Calculated properties

| Formula | System | Theory | Remark | E_TS relative to the separated reactants [eV] | Activation barrier from the adsorbed state [eV] | Change in transition-state energy due to the inhibitor (inhibited − uninhibited, most favorable site on each) [eV] |
|---|---|---|---|---|---|---|
| amorphous HfO2 with 6.7 OH per nm² | reaction HfCl4 → HfCl3* + Cl* at a full inhibitor layer of octylphosphonic acid (bound by OctPO3H2 + OH* → PC8H17O3* + H* + H2O; 5.0 per nm²), 1.19 nm² cell | rev-vdW-DF2//r2SCAN+rVV10 | not checked against measurements; from a constrained structure, not a true saddle; one patch of a glass that a learned potential made; the reference layer relaxed to a lower form | 3.52 | 3.84 | 5.28 |